Calculated properties

compound; space group; system; functional; remark; formation energy [eV per atom]
BaMn₂NP; Cmcm, no. 63; -; DFT-PBEsol; not the ground state; -0.6
Ni-Cu-Zn compound Ni₆Cu₂Zn; Fmmm, no. 69; -; r2SCAN+rVV10; -; 0.0
Sr₅Bi₂OSe; P4/mmm, no. 123; -; DFT-PBEsol; -; -1.6
Ti2AlO; P63/mmc; -; GAM; -; -1.2
lithium aluminum disulfide; I4̄2d, no. 122; -; vdW-DF3-opt1; -; -1.4
ZnAl2SnO6; R3; R3 order with 23% unlike pairs; DFT-HSE06; -; -2.3
In₃B₃N₄As₂; Amm2, no. 38; -; SCAN+rVV10; -; 0.0
Sr2Ni2CP2; C2/m; -; DFT-r2SCAN; -; -0.6
W-Ni-Ag compound WNi₄Ag₃; I4/mmm, no. 139; -; DFT-PBEsol; -; 0.2
Cd₆PbS₃Te₄; R3m, no. 160; -; DFT-PBEsol; -; -0.4
HfGa2; Cmcm; -; optB88-vdW; doubtful: it includes the strain energy of another functional's geometry; -0.3
Cu-Ag compound Cu₂Ag; I4/mmm, no. 139; -; DFT (LDA); doubtful: it includes the strain energy of another functional's geometry; 0.1
Mn-Ir-Al compound MnIr₄Al₅; P4/mmm, no. 123; -; DFT-r2SCAN; doubtful: it includes the strain energy of another functional's geometry; -0.9
RhIn2; Fm-3m; -; SCAN; doubtful: it includes the strain energy of another functional's geometry; -0.4
strontium platinum lithium antimonide Sr₂Pt₃LiSb₄; P4̄m2, no. 115; -; DFT-HSE06; -; -0.9
Sr4N4ClF; C2; -; DFT-r2SCAN; -; -1.5
Mg₂ScTiIr₂Zn₂; P4̄m2, no. 115; -; SOGGA; -; -0.4
TaRe₃S₄Te₄; Pm, no. 6; -; rev-vdW-DF2; -; -0.4
Cr-Ru-Al compound CrRu₃Al₂; Cmmm, no. 65; -; DFT (LDA); doubtful; -0.4
V-Mn compound V₄Mn₃; R3̄m, no. 166; -; MACE-MPA-0 (machine-learned potential); -; -0.3
zirconium hafnium nitride ZrHfN₂; P3m1, no. 156; -; LAK; doubtful: it includes the strain energy of another functional's geometry; -1.8
indium aluminum phosphide In₃Al₂P₅; R3̄m, no. 166; -; MACE-MPA-0 (machine-learned potential); -; -0.1
MgCo₂AsP; I4mm, no. 107; -; DFT-r2SCAN; doubtful: it includes the strain energy of another functional's geometry; -0.4
tin cadmium sulfide SnCd₃S₄; Pm, no. 6; -; TM; -; -0.5
Fe-Sn-Pb compound Fe₁₀SnPb; C2/m, no. 12; -; DFT-r2SCAN; -; 0.1
Fe-Ir-In compound FeIr₄In₃; P4/mmm, no. 123; -; DFT-PBEsol; -; 0.0
Sc-Zr-Ru-In compound ScZrRuIn; P4mm, no. 99; -; DFT-r2SCAN; -; -0.6
H₄GeNCl₃; R3, no. 146; -; r2SCAN+rVV10; -; -0.8
cadmium magnesium telluride Cd₃Mg₂Te₅; R3m, no. 160; -; SevenNet-l3i5 (machine-learned potential); -; -0.6
Ir-Mo-Al compound IrMo₄Al₅; P4/mmm, no. 123; -; DFT-PBEsol; -; -0.2
RuSiO₄; Cmmm, no. 65; -; BEEF-vdW; -; -1.7
Ti-Ir-Al compound Ti₂IrAl₅; C2/m, no. 12; -; DFT-PBEsol; -; -0.4